Computed values

According to r2SCAN+rVV10, a film of Pd₃B(010) on ferroelectric orthorhombic HfO₂(210) (remark: this method failed a lab check: work of separation) has a work of separation of 1.42 J/m².

At the r2SCAN+rVV10 with HSE06 band edges level, Cmcm BaPdS2(110) on Pmn21 AgCd2GaS4(110) shows a valence offset (film less substrate) of 1.14 eV and a conduction offset (film less substrate) of 0.12 eV.

At the r2SCAN+rVV10 with HSE06 band edges level, RuSi(100)/Ga₃PO₇(11-20) shows a valence offset (film less substrate) of 3.18 eV and a conduction offset (film less substrate) of -1.59 eV.

According to r2SCAN with HSE06 band edges, a Mg₂Cu/c-BN(001) Schottky junction (remark: this method failed its lab check) has an electron barrier of 2.50 eV and a hole barrier of 3.28 eV.